Simulation summary

## orthorhombic Ag2Nb2Se5S (#38)
HSE06 results
density of states N(E) averaged over approximately E_F ± 0.4 eV: 0.056 states/eV per atom

## rock-salt ZrC (Fm-3m), Cd substituting for Zr, 1 in 16
BEEF-vdW results
density of states N(E) averaged over approximately E_F ± 0.4 eV: 0.249 states/eV per atom